Calculations on Cu2TiSe3 in C2/m with r²SCAN shifted to the HSE06 gap yield a long-wavelength refractive index of 3.61, an electronic part of the relative permittivity (εel) of 13.1, a refractive index at a wavelength of 589 nm of 3.95, a birefringence in the long-wavelength limit of 0.397, a refractive-index anisotropy at 589 nm of 0.430 and an energy at which direct absorption first reaches 1 per micrometre of 1.02 eV.